First-principles data

[rev-vdW-DF2//r2SCAN+rVV10] hydroxylated m-ZrO₂(1̄11) slab carrying 4.5 bridging OH per nm², reaction O-H* + HfCl4 → O-HfCl3* + HCl at a full inhibitor layer of (dimethylamino)trimethylsilane (bound by SiMe3(NMe2) + H* → SiC3H9* + C2H7N; 3.0 per nm²), supercell area of 1.33 nm² (remark: not checked against measurements; from a constrained structure, not a true saddle; the top may be a constrained point on the way into the layer): ΔE‡ relative to the separated reactants = 1.27 eV, TS energy on the inhibited surface relative to that on the uninhibited surface, each at its best site = 3.22 eV
[optB88-vdW//r2SCAN+rVV10] TiN (100), bare, reaction Ru(tmm)(CO)3 → Ru(tmm)(CO)2* + CO* (Ru(tmm)(CO)3 = tricarbonyl(trimethylenemethane)ruthenium) at a full inhibitor layer of phenylphosphonic acid (bound by PhPO3H2 → PC6H6O3* + ½ H2; 4.5 per nm²), supercell area of 1.78 nm² (remark: not checked against measurements; from a constrained structure, not a true saddle): ΔE‡ relative to the separated reactants = 3.97 eV, TS energy on the inhibited surface relative to that on the uninhibited surface, each at its best site = 4.54 eV